{"compound": "reidite (ZrSiO4)", "space_group": "I41/a", "system": "K substituting for Zr, 1 in 4", "method": "HSE06", "remark": "doubtful: it includes the strain energy of another functional's geometry", "energy of substitution [eV]": 14.41}
{"compound": "pyrite-type palladium(II) fluoride", "system": "antimony dopant on a palladium site, 1 in every 8 substituted", "method": "PBEsol", "energy of substitution [eV]": -2.92}
{"compound": "triclinic MgCd2Hg4Te7", "space_group": "P1", "system": "aluminum dopant on a mercury site (site 2 of 4), 1 in every 8 substituted", "method": "HSE06", "remark": "doubtful", "energy of substitution [eV]": 0.24}
{"compound": "rhombohedral Fr3Ag3Sb2", "space_group": "R-3m", "system": "cadmium dopant on a silver site, 1 in every 12 substituted", "method": "PBEsol", "remark": "doubtful", "energy of substitution [eV]": 0.44}
{"compound": "triclinic La5B2N4O2", "space_group": "P-1", "system": "fluorine dopant on an oxygen site, 1 in every 4 substituted", "method": "vdW-DF-C09", "remark": "doubtful: it includes the strain energy of another functional's geometry", "energy of substitution [eV]": 0.66}
{"compound": "monoclinic Sn2Ge9Si", "space_group": "Cm", "system": "lead dopant on a tin site (next to 4 Ge), 1 in every 4 substituted", "method": "r²SCAN+rVV10", "energy of substitution [eV]": 0.65}
{"compound": "rhombohedral Co3ZnC", "space_group": "R-3m", "system": "gallium dopant on a zinc site, 1 in every 7 substituted", "method": "PBEsol", "energy of substitution [eV]": -0.64}
{"compound": "monoclinic TaS4", "space_group": "C2/c", "system": "iodine dopant on a sulfur site (site 4 of 4), 1 in every 32 substituted", "method": "HSE06+D3(BJ)", "remark": "doubtful: it includes the strain energy of another functional's geometry", "energy of substitution [eV]": 0.53}
{"compound": "rhombohedral Sr3CoRuO6", "space_group": "R-3c", "system": "niobium dopant on a ruthenium site, 1 in every 4 substituted", "method": "PBEsol", "energy of substitution [eV]": -5.45}
{"compound": "trigonal ordered Cd0.25Zn0.75S0.75Te0.25", "space_group": "P3m1", "system": "aluminum dopant on a cadmium site (next to 1 S and 3 Te), 1 in every 6 substituted", "method": "r2SCAN", "energy of substitution [eV]": 0.43}
{"compound": "ScNiZn4", "space_group": "Pmma", "system": "W substituting for Sc, 1 in 4", "method": "HSE06", "energy of substitution [eV]": 3.22}
{"compound": "L12 TaCo3", "space_group": "Pm-3m", "system": "Ag substituting for Co, 1 in 24", "method": "PBEsol", "energy of substitution [eV]": 1.67}
{"compound": "trigonal HfNi2As2", "space_group": "P-3m1", "system": "cobalt dopant on a nickel site, 1 in every 12 substituted", "method": "HSE06", "remark": "doubtful: it includes the strain energy of another functional's geometry", "energy of substitution [eV]": 1.21}
{"compound": "Pb2CdS3", "space_group": "P-3m1", "system": "Se substituting for S (next to 3 Cd and 3 Pb), 1 in 27", "method": "AM05", "remark": "doubtful: it includes the strain energy of another functional's geometry", "energy of substitution [eV]": -0.03}
{"compound": "cubic Mg4Rh7As6", "space_group": "Im-3m", "system": "zinc dopant on a magnesium site, 1 in every 8 substituted", "method": "vdW-DF3-opt2", "energy of substitution [eV]": 1.22}
{"compound": "trigonal ordered Mg0.5Zn1.5Y", "space_group": "P-3m1", "system": "strontium dopant on an yttrium site (site 3 of 3), 1 in every 12 substituted", "method": "SevenNet-0 (machine-learned potential)", "energy of substitution [eV]": 0.68}
{"compound": "orthorhombic NbMo2ReTe8", "space_group": "Pmm2", "system": "arsenic dopant on a tellurium site (site 4 of 4), 1 in every 32 substituted", "method": "r²SCAN+rVV10", "energy of substitution [eV]": 0.79}
{"compound": "trigonal Cu2Al3", "space_group": "P-3m1", "system": "palladium dopant on a copper site, 1 in every 12 substituted", "method": "LDA", "remark": "doubtful: it includes the strain energy of another functional's geometry", "energy of substitution [eV]": -1.72}
{"compound": "tetragonal HfPd2Ag", "space_group": "P4/mmm", "system": "tantalum dopant on a hafnium site, 1 in every 8 substituted", "method": "PBEsol", "remark": "doubtful", "energy of substitution [eV]": 1.52}
{"compound": "monoclinic H6AlO4I", "space_group": "C2/c", "system": "selenium dopant on an iodine site, 1 in every 4 substituted", "method": "SOGGA", "remark": "doubtful: it includes the strain energy of another functional's geometry", "energy of substitution [eV]": 2.58}
{"compound": "hexagonal Y4InSnC2", "space_group": "P-6m2", "system": "lead dopant on an indium site, 1 in every 4 substituted", "method": "HSE06", "remark": "doubtful", "energy of substitution [eV]": -0.67}
{"compound": "hexagonal ScAgSn", "space_group": "P6_3mc", "system": "antimony dopant on a tin site, 1 in every 12 substituted", "method": "BEEF-vdW", "remark": "doubtful: it includes the strain energy of another functional's geometry", "energy of substitution [eV]": -0.10}
{"compound": "VIr3", "space_group": "Pm-3m", "system": "Pt substituting for Ir, 1 in 24", "method": "HSE06", "energy of substitution [eV]": 0.19}
{"compound": "L12 NbRu3", "space_group": "Pm-3m", "system": "Cd substituting for Nb, 1 in 8", "method": "SevenNet-0 (machine-learned potential)", "energy of substitution [eV]": 2.05}